compound  space group  functional  result
Fr2Cu2TiS4  P42/mcm  r2SCAN+rVV10  average Bader charge of Fr 0.81 e; average Bader charge of Cu 0.48 e; average Bader charge of Ti 1.71 e; average Bader charge of S -1.07 e
MgAg3Al3  R-3, no. 148  r2SCAN  average Bader charge of Mg 1.58 e; average Bader charge of Ag -1.54 e; average Bader charge of Al 1.02 e
CsTlFe2I8  P-3  r2SCAN+U+rVV10  average Bader charge of Cs 0.87 e; average Bader charge of Tl 0.61 e; average Bader charge of Fe 1.13 e; average Bader charge of I -0.47 e
NiAu5  Cmmm, no. 65  r2SCAN  average Bader charge of Ni 0.42 e; average Bader charge of Au -0.08 e
Al5As2PSe3  Pmm2, no. 25  r2SCAN  average Bader charge of Al 2.16 e; average Bader charge of As -2.09 e; average Bader charge of P -2.19 e; average Bader charge of Se -1.48 e
La2IrAu3Ge4  P4mm, no. 99  r2SCAN  average Bader charge of La 1.64 e; average Bader charge of Ir -1.25 e; average Bader charge of Au -0.84 e; average Bader charge of Ge 0.12 e
HgSnTeO6  P-31c, no. 163  r2SCAN  average Bader charge of Hg 1.25 e; average Bader charge of Sn 2.58 e; average Bader charge of Te 3.39 e; average Bader charge of O -1.20 e
NdIr4B4  P4_2/n, no. 86  r2SCAN  average Bader charge of Nd 1.76 e; average Bader charge of Ir -0.59 e; average Bader charge of B 0.15 e
MgCr2S4  P-3m1, no. 164  r2SCAN+rVV10  average Bader charge of Mg 1.70 e; average Bader charge of Cr 1.37 e; average Bader charge of S -1.11 e
enargite-type Cu3PSe4  -  r2SCAN  average Bader charge of Cu 0.44 e; average Bader charge of P 0.44 e; average Bader charge of Se -0.44 e
Na3Y2CrO6  C2/m, no. 12  r2SCAN+U  average Bader charge of Na 0.86 e; average Bader charge of Y 2.15 e; average Bader charge of Cr 1.81 e; average Bader charge of O -1.45 e
C7H9N  C2/c, no. 15  r2SCAN+rVV10  average Bader charge of C 0.13 e; average Bader charge of H 0.04 e; average Bader charge of N -1.31 e
CsCaVS4  P2_1/m, no. 11  r2SCAN+rVV10  average Bader charge of Cs 0.84 e; average Bader charge of Ca 1.54 e; average Bader charge of V 1.60 e; average Bader charge of S -1.00 e
NpBr2Cl3  Imm2  r2SCAN+rVV10  average Bader charge of Np 2.27 e; average Bader charge of Br -0.36 e; average Bader charge of Cl -0.51 e
RbMnHP3O10  C2/c, no. 15  r2SCAN+U  average Bader charge of Rb 0.92 e; average Bader charge of Mn 1.99 e; average Bader charge of H 0.68 e; average Bader charge of P 3.88 e; average Bader charge of O -1.52 e
Ba2Ag2ZnO2Se2  Cmce, no. 64  r2SCAN  average Bader charge of Ag 0.25 e; average Bader charge of Ba 1.50 e; average Bader charge of Zn 1.15 e; average Bader charge of O -1.35 e; average Bader charge of Se -0.97 e
C20H18N2O2S2  P-1, no. 2  r2SCAN+rVV10  average Bader charge of C 0.15 e; average Bader charge of H 0.11 e; average Bader charge of O -1.19 e; average Bader charge of N -1.34 e; average Bader charge of S 0.10 e
Cs6AuH2Br3  C2/m, no. 12  r2SCAN+rVV10  average Bader charge of Cs 0.80 e; average Bader charge of Au -0.78 e; average Bader charge of H -0.78 e; average Bader charge of Br -0.83 e
La2AgBi  P4/mmm, no. 123  r2SCAN+rVV10  average Bader charge of La 1.23 e; average Bader charge of Ag -1.03 e; average Bader charge of Bi -1.43 e
MnP-type WP  Pnma  r2SCAN  average Bader charge of W 0.92 e; average Bader charge of P -0.92 e
SrTb2O4  Pnma, no. 62  r2SCAN  average Bader charge of Sr 1.57 e; average Bader charge of Tb 2.13 e; average Bader charge of O -1.46 e
NaNdS2  R-3m, no. 166  r2SCAN  average Bader charge of Na 0.87 e; average Bader charge of Nd 1.96 e; average Bader charge of S -1.41 e
SnBiAsS  Pmm2, no. 25  r2SCAN+rVV10  average Bader charge of Sn 0.89 e; average Bader charge of Bi 0.77 e; average Bader charge of As -0.68 e; average Bader charge of S -0.98 e
CaYAgZn  P4mm, no. 99  r2SCAN  average Bader charge of Ca 1.32 e; average Bader charge of Y 1.52 e; average Bader charge of Ag -1.46 e; average Bader charge of Zn -1.38 e